- Mn3Pd12Al (P4/mmm): DFT (r2SCAN) magnetization M 0.92 Bohr magnetons per atom
- Ni6IrZn2 (C2/m): DFT (r2SCAN) magnetization M 0.00 Bohr magnetons per atom
- TlNpH2F8 (P-1): r2SCAN+rVV10 magnetization M 0.17 Bohr magnetons per atom
- PbMgMnCl6 (P-31c): r2SCAN+U+rVV10 magnetization M 0.00 Bohr magnetons per atom
- Sr2NpZrO6 (C2/m): DFT (r2SCAN) magnetization M 0.00 Bohr magnetons per atom
- W3O7F (Cmmm): r2SCAN+U magnetization M 0.00 Bohr magnetons per atom
- K4PdO4 (I4/m): DFT (r2SCAN) magnetization M 0.22 Bohr magnetons per atom
- Ba2Y2Mn4O11 (Cmmm): r2SCAN+U magnetization M 0.00 Bohr magnetons per atom